Calculated properties

1. Ag$_{3}$Sn (I4/mmm, no. 139): DFT-LDA density of electronic states g(E) within roughly 0.2 eV on either side of the Fermi level 0.293 states/eV per atom, average electron speed at the Fermi level 9.127 10⁵ m/s
2. Ti2NbRh3 (P4/mmm), (110) surface, 6.2 Å film: HSEsol+SOC density of electronic states g(E) within roughly 0.2 eV on either side of the Fermi level 0.510 states/eV per atom
3. (100) Ge$_{2}$NiRuTi$_{2}$ surface (Pmn2$_{1}$, no. 31), 7.6 Å thin film: r2SCAN meta-GGA density of electronic states g(E) within roughly 0.2 eV on either side of the Fermi level 0.741 states/eV per atom
4. TaNb2W3 (P4/mmm), (110) surface, 6.8 Å film: r2SCAN+SOC density of electronic states g(E) within roughly 0.2 eV on either side of the Fermi level 0.901 states/eV per atom